Simulation summary

| crystal | system | theory | remark | mean optical permittivity |
|---|---|---|---|---|
| P42/nmc tetragonal HfO₂, Ba on 6.25% of cation sites, compensating O vacancies on 3.12% of O sites | lattice-matched to the polar phase's (111) plane under 0% biaxial strain, own minimum-energy orientation, cation disorder from a single Hf₃₀Ba₂O₆₂ SQS | GGA-PBEsol | not checked against measurements; the tetragonal cell is distorted, and is tetragonal only on average | 5.06 |
| monoclinic Hf₀.₅Zr₀.₅O₂ (P21/c) alloyed with Al and P at 3.12% and 3.12% of the metal sites, respectively | 0 GPa, Hf₁₅Zr₁₅AlPO₆₄ quasirandom supercell, single configuration | HSE06 | not checked against measurements | 4.29 |
| t-Hf₀.₅Zr₀.₅O₂ (P42/nmc) co-doped on the anion sublattice with 3.12% N and 3.12% F | 0 GPa, Hf₁₆Zr₁₆O₆₀N₂F₂ quasirandom supercell, single configuration | r²SCAN+rVV10 | not checked against measurements; the tetragonal cell is distorted, and is tetragonal only on average | 4.93 |
| monoclinic Hf₀.₅Zr₀.₅O₂ (P21/c) alloyed with Mg and Ta at 6.25% and 12.5% of the metal sites, respectively | 0 GPa, Hf₁₃Zr₁₃Ta₄Mg₂O₆₄ quasirandom supercell, single configuration | LDA | not checked against measurements | 5.17 |